Calculated properties

Zr(NMe2)4 adsorbed on β-Si3N4(0001) with 6.0 F and 6.0 NH per nm², molecularly adsorbed at 0.67 per nm²; r2SCAN+rVV10 (remark: at best metastable, as a reacted form is lower in r2SCAN+rVV10); d_min(Zr_ads···N_surf), nonbonded: 3.58 Å; largest adsorption-induced change in Zr-N bond length: 0.030 Å; largest adsorption-induced change in C-N bond length: 0.011 Å